First-principles data

Compound  Space group  System  Method  Remark  Total-energy difference E − E_P63/mmc [meV per atom]
rhombohedral C  #166  R-3m configuration 1 prior to optimization  GFN1-xTB (tight binding)  -  1.04
BN  Fmm2  -  PET-OMAD-S (machine-learned potential)  doubtful: it includes the strain energy of another functional's geometry  -4.76
zinc-blende CrSb  -  -  AM05  doubtful: it includes the strain energy of another functional's geometry  621.1
hexagonal NbN  #186  -  MACE-MPA-0 (machine-learned potential)  -  335.4